Computed values

crystal	symmetry	method	result	measured
barium titanium oxide Ba2TiO4	#139	DFT (PBEsol)	D_calc 6.047 g/cm³; mean nearest-neighbour distance 2.203 Å; lattice parameter along the a axis 3.996 Å; c lattice constant 13.30 Å; ⟨d_NN⟩ (Ti site, 6-fold coordination) 1.990 Å	Ba2TiO4 (P21/c): density 5.3 g/cm³ (pycnometric)
YGa3N4	Cmmm	DFT (PBE)	D_calc 6.616 g/cm³; mean nearest-neighbour distance 2.147 Å; lattice parameter along the a axis 6.335 Å; b lattice parameter 8.717 Å; c lattice constant 3.219 Å; ⟨d_NN⟩ (Ga site, 6-fold coordination) 2.204 Å	-
intermetallic RuCo3Cu2	#47	DFT (PBEsol)	D_calc 9.911 g/cm³; mean nearest-neighbour distance 2.426 Å; lattice parameter along the a axis 2.464 Å; b lattice parameter 3.589 Å; c lattice constant 7.672 Å; ⟨d_NN⟩ (Cu site, 12-fold coordination) 2.545 Å	-
tungsten aluminum carbide W2AlC	#194	DFT (r2SCAN)	D_calc 12.81 g/cm³; mean nearest-neighbour distance 2.289 Å; lattice parameter along the a axis 2.980 Å; c lattice constant 13.71 Å; ⟨d_NN⟩ (W site, 3-fold coordination) 2.128 Å	-